r2SCAN gives CdS [F-43m] (in tension along [100], other stresses relaxed) (remark: past the first instability in r2SCAN) a transverse strain ε⊥ orthogonal to [010] and the load under an applied tensile strain of 55% of -14.3 % and a transverse strain ε⊥ orthogonal to [010] and the load under an applied tensile strain of 57.5% of -16.6 %.

transition-state theory on RPBE//r2SCAN+rVV10 gives the etch step (*O)2SiF2 + HF(g) + NH3(g) → (*O)SiF3 + *OH + NH3(g) (HF breaking the Si-O back bond, with NH3 as the proton's relay; once the site has reacted with 1 HF) on (10-10) α-quartz SiO2 bearing 7.6 vicinal OH groups per nm² (1.31 nm² cell) (remark: r2SCAN+rVV10 missed its lab check on barriers; a lower path may exist; a proton is already shared or passed in the adsorbed state) a base-10 logarithm of the first-order rate constant in s⁻¹ for reaction of the adsorbed reactant at 25 °C of -5.2, a base-10 logarithm of the first-order rate constant in s⁻¹ for reaction of the adsorbed reactant at 250 °C of 2.7 and a base-10 logarithm of the first-order rate constant in s⁻¹ for reaction of the adsorbed reactant at 600 °C of 6.9.